Computed values

[r²SCAN+U] Mn4B2S6O25 (P-3, no. 147): effective density of states in the valence band at 300 K = 1.4e+21 cm^-3, ΔE to next VB (same spin) = 0.00 eV, E_VBM − E_VBM(opposite spin) = 0.07 eV
[r2SCAN meta-GGA] Y2AlSiC (P2_1/m, no. 11): EFG tensor eigenvalue V_zz for C = 0.59 ×10²¹ V/m², EFG asymmetry (C) = 0.06
[r²SCAN+SOC] Ba2MgHfSe5 (Cmc2_1, no. 36): hole-band spin splitting = 6 meV, valence-band spin-splitting coefficient α = 0.15 eV Å, SOC-induced conduction-band spin splitting = 0.00 meV
[HSE06 hybrid DFT] YMoN3 (Ama2, no. 40): theoretical VBM–CBM gap = 1.98 eV